Computed values

1. NaGaTe2 (I4/mcm): r2SCAN+rVV10 band centre from the valence band top (filled shells, Te 5p) -2.05 eV
2. Pu$_{2}$H$_{4}$Se (R$\bar{3}$m): r²SCAN band centre from the valence band top (filled shells, Se 4p) -2.94 eV